- boron nitride (BN) (F-43m), (1 1 0) surface plane, 3.8 Å film: HSE06@PBE E_vac − E_CBM 5.3 eV; vs lab value: BN (cubic, F-43m): electron affinity -0.3 eV
- (11-20) Al2AsP surface (P3m1), 9.9 Å film: HSE06@PBE E_vac − E_VBM 6.0 eV
- MoSe4W, antimony on the tungsten site in a sheet, 1 in 6: GGA-PBE calculated widest band gap in the vicinity of the Fermi level 0.524 eV, calculated occupied-unoccupied gap 0.000 eV
- (11-20) MgO4Zn3 surface (R3m), 8.1 Å film: SevenNet-0 (machine-learned potential) specific surface energy 1.0 J m-2
- PtSSe, bismuth on the selenium site in a sheet, 1 in 12: GGA-PBEsol lattice constant a 3.621 angstrom, vertical distance between the top and bottom atoms 2.957 angstrom, average distance from the dopant site to its 3 nearest neighbors 2.717 angstrom, areal strain based on area per atom 0.359 %
- InGaBAs3 (P3m1), (11-20) surface, 3.9 Å film: DFT-LDA (remark: doubtful: it includes the strain energy of another functional's geometry) specific surface energy 0.5 J m-2
- MoSSe (Cm), 2D form, 1 layer: r2SCAN+D3(BJ) cleaving energy 0.4 J m-2
- S2Se2TaW (P3m1): GGA-PBE D(E) averaged from about 0.4 eV below to about 0.4 eV above EF 0.349 states/eV per atom
- K6MnO4 (P63mc), neutral oxygen vacancy defect (8-fold site), 44-atom cell: GGA-PBEsol total spin magnetic moment of the cell 20 Bohr magnetons, maximum local spin moment 3.613 Bohr magnetons
- germanium monotelluride (GeTe) (P63/mmc), (10-10) surface plane, 14.7 Å film: GGA-PBEsol specific surface energy 0.3 J m-2
- Mg3O8Zn5 (Amm2), neutral oxygen vacancy defect (site 5 of 5), 32-atom cell, from the pure elements: DFT-LDA E_form 4.7 eV
- (0 1 0) AsNb2P surface (Imm2), 6.8 Å film: PET-OMat-S (machine-learned potential) specific surface energy 2.3 J m-2
- N3NbTiZr (Imm2), neutral nitrogen vacancy defect (site 1 of 3), 30-atom cell, from the pure elements: PET-OMat-S (machine-learned potential) E_form 2.5 eV
- GeSi11 (P3m1), neutral silicon vacancy defect (site 10 of 11), 36-atom cell, Si-rich: MACE-MPA-0 (machine-learned potential) E_form 2.8 eV
- TiPtNiAl3 (Amm2), (010) surface, 3.9 Å film: r²SCAN workfunction 4.3 eV
- AlAs2Ga (P3m1): GGA-PBEsol calculated widest band gap in the vicinity of the Fermi level 0.808 eV, calculated occupied-unoccupied gap 0.808 eV
- BeZnSe2 (R3m), neutral Zn vacancy, 28-atom cell: GGA-PBEsol total spin magnetic moment of the cell 0.041 Bohr magnetons, maximum local spin moment 0.008 Bohr magnetons
- (1 0 0) Al2InMgSi2 surface (Pmn21), 7.9 Å film: PBE+D2 D(E) averaged from about 0.2 eV below to about 0.2 eV above EF 0.420 states/eV per atom
- Sb2Se2Te (R3m), 2D form, 2 layers: PET-MAD-S 1.6+D3(BJ) (machine-learned potential) cleaving energy 0.4 J m-2
- Cd3SeTe3Zn (R3m): r²SCAN lattice constant a 4.480 angstrom, unit cell dimension c 44.08 angstrom
- tungsten disulphide (WS2), 2D form: DFT-LDA E_vac − E_VBM 6.0 eV
- AlGa3N4 (P3m1), neutral antisite aluminum on the gallium sublattice (site 3 of 3), 32-atom cell, from the pure elements: WC (remark: doubtful: it includes the strain energy of another functional's geometry) E_form -1.9 eV
- (1 0 0) IrPt surface (C2/m), 13.5 Å film: rev-vdW-DF2 workfunction 5.9 eV
- GaIn3O6 (R3), neutral interstitial fluorine atom, 40-atom cell: GGA-PBEsol calculated widest band gap in the vicinity of the Fermi level 1.215 eV, calculated occupied-unoccupied gap 0.000 eV
- Te8VZr (P422): TPSS (remark: doubtful: it includes the strain energy of another functional's geometry) formation energy -0.4 eV/atom
- CN2Nb2W (Amm2), neutral nitrogen vacancy defect (next to 2 Nb and 4 W), 30-atom cell, from the pure elements: r²SCAN (remark: doubtful: it includes the strain energy of another functional's geometry) E_form 3.9 eV
- Al2GaInO6 (Cm): SevenNet-0+D3(BJ) (machine-learned potential) volume 11 Å³ per atom
- (1 0 0) ZrGa2-type Al2Ti surface, 3.9 Å film: GGA-PBEsol workfunction 4.2 eV
- AlAsGaN (P3m1): DFT-LDA D(E) averaged from about 0.2 eV below to about 0.2 eV above EF 0.149 states/eV per atom
- Sc2InAlGaN5 (Cm): GGA-PBEsol calculated energy band gap 1.7 eV
- (1 1 0) chalcopyrite lithium indium ditelluride surface (I-42d), 11.5 Å film: GGA-PBE ⟨dNN⟩ 2.758 angstrom, extent of the slab's atomic coordinates along the surface normal 9.991 angstrom, minimum interatomic distance 2.674 angstrom
- barium aluminum tantalate (Ba2AlTaO6) (P4/mmm), germanium on the aluminum site, 1 in 4: GGA-PBEsol lattice constant a 4.020 angstrom, unit cell dimension c 7.933 angstrom, average distance from the dopant site to its 6 nearest neighbors 1.963 angstrom, volume change per atom -0.084 %